{"formula": "α-aluminum oxide", "case": "pair made of Zr incorporated on the Al sublattice and Zr incorporated on the Al sublattice (Zr_Al–Zr_Al), -1 charge state, S = 1/2, near-Ci symmetry", "xc": "DD-PBE0 on HSE06 geometries", "net unpaired spin on all aluminum atoms combined [electrons]": 0.03, "net unpaired spin on all oxygen atoms combined [electrons]": 0.30, "net unpaired spin on all zirconium atoms combined [electrons]": 0.67}
{"formula": "wurtzite aluminum nitride", "case": "pair made of Sc incorporated on the Al sublattice and Be incorporated on the Al sublattice (Sc_Al–Be_Al), q = +1, S = 1, approximate C1 symmetry", "xc": "PBEsol on HSE06 geometries", "remark": "not a gapped ground state in this method", "net unpaired spin on all aluminum atoms combined [electrons]": 0.05, "net unpaired spin on all beryllium atoms combined [electrons]": 0.01, "net unpaired spin on all nitrogen atoms combined [electrons]": 1.90, "net unpaired spin on all scandium atoms combined [electrons]": 0.05}